Simulation summary

According to transition-state theory on rev-vdW-DF2//r2SCAN+rVV10, the reaction [C2H6N]* + Ru(chd)(CO)3 → [C2H6N]Ru(chd)(CO)2* + CO (Ru(chd)(CO)3 = tricarbonyl(1,3-cyclohexadiene)ruthenium) at a full inhibitor layer of bis(dimethylamino)dimethylsilane (bound by SiMe2(NMe2)2 → SiC4H12N* + C2H6N*; 1.1 per nm²), less one molecule per cell, on bare TiN(100) (1.78 nm² cell, gas at 10 Pa) (remark: not checked against measurements; from a constrained structure, not a true saddle; with estimated vibrations) has a log10 of the site-normalized net reaction rate in s⁻¹ at 150 °C, with competing channels neglected of -17.8, a log10 of the site-normalized net reaction rate in s⁻¹ at 250 °C, with competing channels neglected of -14.9 and a log10 of the site-normalized net reaction rate in s⁻¹ at 350 °C, with competing channels neglected of -12.8.
At the r2SCAN+rVV10 level, a free-standing HfO2 slab (parent phase: tetragonal P42/nmc, orientation: (101), cation layers: 5) (indices for (a, b, c) = (3.6, 3.6, 5.2) Å, substitutional NH on O sites, 2 per 45 Å² on each side) (remark: not checked against measurements) shows a relative energy of the parent bulk polymorph, referenced to bulk monoclinic P21/c of 127.8 meV per cation.
At the r2SCAN molecular dynamics level, one impact of a neutral 35 eV Ar atom on Si(100)-(2×1), with one Cl on each dimer atom (incident along the normal, aimed at a point 0.1 Å from the highest Si atom, on a line that passes 0.75 Å from Cl 1.9 Å above the top and 0.10 Å from Si at the top, slab at 0 K, depths below the host's highest atom, negative above it) (remark: one trajectory, not a mean) shows a slab kinetic energy at 1 fs of 0.00 eV, a slab kinetic energy at 6 fs of 0.00 eV, a slab kinetic energy at 11 fs of 0.01 eV, a slab kinetic energy at 16.2 fs of 0.45 eV, a slab kinetic energy at 21.1 fs of 4.58 eV and a slab kinetic energy at 22.6 fs of 7.25 eV.
According to PBEsol + Landauer transport, the CsCl-type RhAl(110) / about 10 Å of melt-quenched TiN / CsCl-type RhAl(110) junction (the lowest in energy of 3 small samples, listed from the bottom up, close-packed rows parallel) (remark: the same calculation in r2SCAN missed its lab check on sharp joins of pure metals; a learned potential made the glass) has a specific resistance of 9.65 fΩ m², an average electron reflection coefficient of 80.4 % and a ballistic Landauer conductance per unit area of 0.08327 ×10¹⁵ S/m².
According to binary-encounter-Bethe (BEB) theory on Hartree-Fock orbitals with an ωB97M-V threshold, gaseous OsOCl (name: chlorooxoosmium) (remark: not checked against measurements; Hartree-Fock's electronic state may differ from DFT's) has a σ_max (total electron-impact ionization) of 8.91 Å² and an electron energy at the ionization cross section maximum of 80 eV.
At the r2SCAN+SOC + Boltzmann transport with a constant mean free path level, Y2Rh3Sn5 (space group Cmc21) (r2SCAN-optimized geometry with lattice parameters a < c < b) (remark: the same calculation in r2SCAN missed its lab check; so anisotropic that a polycrystal's value can lie far from the mean) shows an apparent charge-carrier density from the modulus of the mean Hall constant at 295 K of 1.03 ×10²² cm⁻³ and a Hall mobility at 295 K divided by the mean free path in nm of 2.61 cm²/Vs.
According to rev-vdW-DF2, CH2OH* → CH2* + OH* on Ru(10-11) has a C–O distance in the transition state, breaking bond of 1.86 Å, a TS imaginary mode frequency with a frozen slab (absolute value) of 419 1/cm, a Bader charge on the adsorbate in the transition state (net) of -0.52 e and a ZPE correction to Ea,fwd of -0.10 eV.
At the ωB97M-V/SMD//B3LYP-D4 level, the first transition state in the aqueous cleavage of the Si-N bond of Si(OH)2-NH in the ring Si(OH)2NH(SiH2NH) (a cluster model of silicon nitride) by HF2⁻ (3 further explicit waters, etchant at 1 mol/L, associative path; at this point: Si-F forms) shows a Wiberg bond index of the Si–N bond to the leaving group of 0.56, a partial charge on the central Si from IAO population analysis of 1.86 e, a leaving-nitrogen IAO charge of -0.99 e and a WBI of the forming Si–F bond of 0.12.
According to LAK on r2SCAN geometries, 3C-SiC:Al (F-43m, [Al] = 1.8×10²¹ cm⁻³, 3.7% of C sites) (periodically repeated neutral dopants, lattice constants fixed at the undoped r2SCAN values, no SOC) (remark: not checked against measurements) has a ΔEC on doping (host-core aligned) of 0.002 eV, a band-unfolding weight of the CBM state of 93 %, an Al contribution to the conduction band minimum of 4.2 % and a minority-minus-majority spin splitting of the conduction band minimum (CBM) of 0.031 eV.
According to GGA-PBEsol, non-polar orthorhombic (Pbcn) HfO2 with Sc on 12.5% of the cation sites and Nb on 12.5% of the cation sites (stress-free, one quasi-random Hf24Sc4Nb4O64 cell) (remark: not checked against measurements) has a relative energy with respect to the ferroelectric Pca2_1 phase of 39.7 meV per formula unit.
At the r2SCAN-D4//ωB97X-D3(BJ) level, the loss of one Mo atom from Mo(C2H4) to give C2H4 in the gas phase (remark: not checked against measurements) shows a D_0 of 0.88 eV.
At the r²SCAN level, the H interstitial paired with the O vacancy in c-In2O3 (charge +1, atom: In with 5 O at 2.10 to 2.18 Å, 2.4 Å from the defect) (remark: the H fills the vacancy) shows a net Bader charge on In in the ground state of 1.87 e and a shift in the QTAIM atomic charge of In from its value in the defect-free crystal of -0.06 e.